r2SCAN meta-GGA gives Y3Mg3CuZnGa [P-6] an elastic constant C11 of 100 GPa, an elastic constant C12 of 32.8 GPa, an elastic constant C13 of 52.6 GPa, an elastic constant C33 of 85.9 GPa and an elastic constant C44 of 56.3 GPa.

r2SCAN meta-GGA gives Sr3Pd4Si4 [Immm] an elastic constant C11 of 146 GPa, an elastic constant C12 of 47.7 GPa, an elastic constant C13 of 76.1 GPa, an elastic constant C22 of 118 GPa, an elastic constant C23 of 62.3 GPa and an elastic constant C33 of 155 GPa.